DFT results

We ran GGA-PBE on a sheet of HfSn3S8 and found that its ionization energy is 6.76 eV. We ran r²SCAN on Zn substituting for Au in CaAu2Cd in Fm-3m (1 in 16) and found that its density of states within about 0.4 eV of the Fermi level is 0.361 states/eV per atom.